Computed values

## cubic copper (space group Fm-3m), unsupported 1.24-nm-thick nanosheet with (111) faces, made, 6 layers of atoms, upper face decorated with ordered chlorine adatoms at an areal density of 9 nm⁻²
r2SCAN meta-GGA results
optimized spacing between layers 1 and 2, counted from the top surface: 2.040 Å
optimized spacing between layers 2 and 3, counted from the top surface: 2.076 Å
optimized spacing between layers 3 and 4, counted from the top surface: 2.075 Å